Calculated properties

InGaZnO4 in a low-density amorphous state at 5.24 g/cm³, In atom (bonded to 6 O at 2.13 to 2.35 Å), defect-free quenched configuration #7; r²SCAN with semicore states (remark: such values missed their lab check, which had only other elements; a learned potential made the glass); ¹¹⁵In quadrupolar coupling constant C_Q -177 MHz